Computed values

r²SCAN's bands fitted to HSE06's (with spin-orbit coupling) predicts that Li2LaScCd2Sb4 [P-3m1] (temperature: 300, bands: hse06, doping: 20) has an E_g used (HSE06+SOC, < 0 for band overlap) of 0.07 eV. HSE06 hybrid DFT gives (OF2)(SF6) [P-1] a calculated E_g (direct) of 6.38 eV.